## α-aluminum oxide, fluorine substituting for oxygen neighboring magnesium substituting for aluminum, charge +1, spin 1/2, about C1 symmetry, nucleus: Al with 6 O at 1.83 to 1.98 Å, 1.88 Å from the atom with the most spin
DD-PBE0 on HSE06 geometries results
remark: HSE06, which gave the structure, may spread the hole too far; the isotropic part lacks core polarization
²⁷Al Fermi contact coupling A_iso: -22.7 MHz
²⁷Al dipolar hyperfine coupling b (A_∥ = a_iso + 2b): 1.03 MHz

## aluminum nitride, cobalt substituting for aluminum, charge -1, spin 3/2, about C3v symmetry, nucleus: Al with 4 N at 1.84 to 1.91 Å, 3.11 Å from the atom with the most spin, mean of 6 alike
HSE06 results
remark: the isotropic part lacks core polarization
²⁷Al Fermi contact coupling A_iso: 1.10 MHz
²⁷Al dipolar hyperfine coupling b (A_∥ = a_iso + 2b): 0.56 MHz

## beta-silicon nitride (P63/m, #176), aluminum substituting for silicon neighboring hafnium substituting for silicon, charge 0, spin 1/2, about Cs symmetry, nucleus: Al with 4 N at 1.79 to 1.86 Å, part of the defect, 1.86 Å from the atom with the most spin
r²SCAN on HSE06 geometries results
remark: the isotropic part lacks core polarization
²⁷Al Fermi contact coupling A_iso: -19.9 MHz
²⁷Al dipolar hyperfine coupling b (A_∥ = a_iso + 2b): 0.44 MHz

## hexagonal boron nitride, aluminum substituting for boron neighboring beryllium substituting for boron, at the measured lattice, charge +1, spin 1, about C1 symmetry, nucleus: Al with 4 N at 1.77 to 2.01 Å, part of the defect, 1.79 Å from the atom with the most spin
r²SCAN on HSE06 geometries results
remark: the isotropic part lacks core polarization
²⁷Al Fermi contact coupling A_iso: -22.7 MHz
²⁷Al dipolar hyperfine coupling b (A_∥ = a_iso + 2b): 1.76 MHz

## rutile tin dioxide, aluminum substituting for tin neighboring aluminum substituting for tin, charge 0, spin 1, about C1 symmetry, nucleus: Al with 6 O at 1.87 to 2.17 Å, part of the defect, 2.17 Å from the atom with the most spin
PBEsol on HSE06 geometries results
remark: not a gapped ground state in this method; the isotropic part lacks core polarization
²⁷Al Fermi contact coupling A_iso: -7.14 MHz
²⁷Al dipolar hyperfine coupling b (A_∥ = a_iso + 2b): 0.29 MHz

## cubic yttria, aluminum substituting for yttrium neighboring hafnium substituting for yttrium, charge 0, spin 1/2, on the Y site with 6 O at a mean 2.28 Å and the Y site with 6 O at a mean 2.28 Å, about C1 symmetry, nucleus: Al with 4 O at 1.81 to 1.88 Å, part of the defect, 3.37 Å from the atom with the most spin
HSE06 results
remark: the isotropic part lacks core polarization
²⁷Al Fermi contact coupling A_iso: 14.4 MHz
²⁷Al dipolar hyperfine coupling b (A_∥ = a_iso + 2b): 0.39 MHz